Calculated properties

HSE06 on r²SCAN geometries run on InGaZnO4 (amorphous, quench rate = 3 K/ps), O atom (bonded to 1 In, 1 Ga and 2 Zn at 1.86 to 2.17 Å) (the higher in coupling of 2 such), quenched sample no. 1, free of defects (remark: such values missed their lab check; a learned potential made the glass) finished: ¹⁷O quadrupole coupling constant (C_Q) = 2.95 MHz